| crystal | space group | method | remark | top optical phonon [cm-1] |
|---|---|---|---|---|
| Cs2AuCuSe2 | C2/m | PBEsol | without LO-TO splitting | 314 |
| InGa4Al3N8 | R3m | PET-OMat-S (machine-learned potential) | without LO-TO splitting | 773 |